First-principles data

PBEsol on HSE06 geometries gives a substitutional C impurity at the O site in periclase (magnesium monoxide) (charge +2, spin 1, about C2v symmetry, nucleus: Mg with 5 O at 1.90 to 2.16 Å and 1 C at 2.10 Å, 2.1 Å from the atom with the most spin, mean of 2 alike) (remark: this charge is never the stable one) a ²⁵Mg quadrupolar coupling constant CQ of 8.91 MHz and a Voronoi atomic spin population ρ of 0.042 electrons.